First-principles data

* InS (Pnnm), +1% uniaxial strain along [001]: TASK effective mass of electrons 0.58 m_e; vs measured: unstrained InS (orthorhombic, Pnnm): electron mass 0.4 m_e
* hexagonal Fe<sub>3</sub>N (P6<sub>3</sub>22), moments aligned in the same direction: HSE06 hybrid DFT magnetic moment per atom 2.26 Bohr magnetons per atom; vs measured: Fe3N (ε, P6322): saturation moment per atom 1.49 μB (298 K)
* triclinic AuCu<sub>2</sub>GaS<sub>4</sub> (P1): HSE06 hybrid DFT calculated E<sub>gap</sub> 0.00 eV
* rhombohedral PdCu<sub>2</sub>Zn<sub>2</sub> (R-3m): r2SCAN meta-GGA calculated E<sub>gap</sub> 0.00 eV